Computed values

Formula & Symmetry & Case & Functional & Remark & γ_surf [J/m^2] \\
\hline
InAl4PSb4 & I-4 & (1 0 0)-oriented surface, d_slab = 4.8 Å & WC & doubtful: it includes the strain energy of another functional's geometry & 0.92 \\